First-principles data

La2TmCuS5 (space group #36) / hybrid DFT (HSE06) (remark: 4f levels left out) / calculated minimum direct band gap: 0.42 eV
Ra2MnUO6 (space group #225) / hybrid DFT (HSE06) / calculated minimum direct band gap: 2.53 eV / calculated band gap including spin-orbit coupling: 2.40 eV
Y(OH)2Br (space group #11) / hybrid DFT (HSE06) / calculated minimum direct band gap: 5.17 eV / calculated band gap including spin-orbit coupling: 5.04 eV / calculated min. direct gap (incl. SOC): 5.04 eV
Ac2MnSnO6 (space group #12) / hybrid DFT (HSE06) / calculated minimum direct band gap: 3.02 eV / calculated band gap including spin-orbit coupling: 3.03 eV